First-principles data

PtRu2Zr2Ge2 in P-4m2, #115 by r²SCAN => formation energy from the elements -0.72 eV atom⁻¹
Pd2Tl in Pnma by r²SCAN => formation energy from the elements -0.24 eV atom⁻¹